First-principles data

formula & symmetry & system & functional & remark & result & experimental value \\
\hline
Zn3BeTe4 & I-42m & interstitial H & HSE06 & - & (-/+) charge transition level above the VBM 0.93 eV; (-/+) charge transition level below the CBM 1.85 eV & - \\
Bi₂Se₃ & #12 & Se_Bi center, crystallographic site 4i, (x, y, z) = (0.23, 0, 0.7) & r2SCAN+rVV10 with HSE06 band edges & - & (-/+) charge transition level above the VBM 0.69 eV; (-/+) charge transition level below the CBM 0.15 eV & - \\
beta-Ga₂O₃ & - & N_O-Liᵢ & r2SCAN & - & (+/2+) charge transition level above the VBM 0.35 eV; (0/+) charge transition level above the VBM 1.18 eV & - \\
Mg₃SeS₂ & #71 & V_Se center & r2SCAN with HSE06 band edges & further charges may be stable & (+/2+) charge transition level above the VBM 1.85 eV; (+/2+) charge transition level below the CBM 1.38 eV; (0/+) charge transition level above the VBM 2.31 eV; (0/+) charge transition level below the CBM 0.91 eV & - \\
β-AlAgO₂ & - & V_Al center & HSE06 & - & (3-/2-) charge transition level above the VBM 2.32 eV; (3-/2-) charge transition level below the CBM 0.07 eV & - \\
gray Se & - & F_Se center & r2SCAN+rVV10 with HSE06 band edges & - & (0/+) charge transition level above the VBM 0.23 eV; (0/+) charge transition level below the CBM 1.34 eV; (-/0) charge transition level above the VBM 0.79 eV; (-/0) charge transition level below the CBM 0.78 eV & - \\
monoclinic TaBiBa₂O₆ & - & Ti_Ta center & r2SCAN with HSE06 band edges & The perfect crystal gains by a distortion that a defect or a carrier set off in another calculation, so it is probably unstable at 0 K, and these numbers are for the undistorted form & (2-/-) charge transition level above the VBM 3.20 eV; (2-/-) charge transition level below the CBM 0.34 eV & - \\
V₃LaO₉ & #11 & Laᵢ center & r2SCAN with HSE06 band edges & further charges may be stable & (2+/3+) charge transition level above the VBM 2.68 eV; (2+/3+) charge transition level below the CBM 1.52 eV & - \\
open-framework Si (Si24) & #63 & In_Si center, Wyck. 8f, x/a = 0, y/b = 0.24, z/c = 0.05 & r2SCAN with HSE06 band edges & - & (-/0) charge transition level above the VBM 0.03 eV; (-/0) charge transition level below the CBM 1.00 eV & Si (diamond, Fd-3m): defect level above the valence band 0.16 eV (for In, acceptor) \\
Th2S5 & Pbcn & Se on S's site, site 8d at 0.1 0.4 0.15 & r2SCAN with HSE06 band edges & further charges may be stable & (0/2+) charge transition level above the VBM 0.14 eV; (0/2+) charge transition level below the CBM 2.60 eV; (2-/0) charge transition level above the VBM 2.60 eV; (2-/0) charge transition level below the CBM 0.13 eV & - \\
ordered BaZr₀.₅Ti₀.₅O₃ & #225 & Zr_Ba center & HSE06 & further charges may be stable & (+/2+) charge transition level above the VBM 3.72 eV; (+/2+) charge transition level below the CBM 0.14 eV & - \\
PdF₄ & #43 & Liᵢ center & HSE06 & further charges may be stable & (0/+) charge transition level above the VBM 1.84 eV; (0/+) charge transition level below the CBM 1.14 eV & - \\
rhombohedral AlF₃ & - & V_F center & DD-RSH-CAM & - & (0/+) charge transition level above the VBM 10.91 eV; (0/+) charge transition level below the CBM 4.73 eV; (-/0) charge transition level above the VBM 11.32 eV; (-/0) charge transition level below the CBM 4.31 eV & - \\
AgLa₃SiS₇ & #173 & Co_La center & r2SCAN with HSE06 band edges & further charges may be stable & (+/2+) charge transition level above the VBM 0.37 eV; (+/2+) charge transition level below the CBM 2.43 eV; (-/+) charge transition level above the VBM 0.55 eV; (-/+) charge transition level below the CBM 2.25 eV; (2-/-) charge transition level above the VBM 2.01 eV; (2-/-) charge transition level below the CBM 0.78 eV & - \\
2H-SiC & P63mc & B on C's site & r2SCAN with HSE06 band edges & - & (-/0) charge transition level above the VBM 0.82 eV; (-/0) charge transition level below the CBM 2.34 eV & SiC (4H, P63mc): defect level above the valence band 300 meV (for B, acceptor, shallowest site); SiC (6H, P63mc): defect level above the valence band 0.723 eV (for B, acceptor) \\
GaCd₂AgS₄ & #121 & V_Ag center & r2SCAN with HSE06 band edges & further charges may be stable & (-/0) charge transition level above the VBM 0.34 eV; (-/0) charge transition level below the CBM 1.77 eV & - \\